Simulation summary

formula & case & method & remark & core-level Si 2p3/2 binding energy (from the vacuum level of the adsorbate-free surface, calibrated to one measured line) [eV] & core-level Si 2p3/2 binding-energy shift (relative to the substrate's own line) [eV] & initial-state part of the Si 2p3/2 shift (relative to the substrate's own line) [eV] & final-state (screening) part of the Si 2p3/2 shift (relative to the substrate's own line) [eV] \\
\hline
clean β-Si3N4(0001) slab & Si atom (in Cl2Si; bonded to 2 Cl, and to 3 N of the surface) of the adsorbed product of the step SiCl3* → SiCl2* + Cl* (earlier: Si2Cl6 dissociates at its bond to SiCl3; SiCl3 = trichlorosilyl), coverage 0.67 per nm² & r2SCAN ΔSCF on r2SCAN+rVV10 geometries & its lab check passed, but had no case like this; the surface is metastable, as it has a lower form; the product may have lower forms & 109.05 & 2.25 & 2.60 & -0.35 \\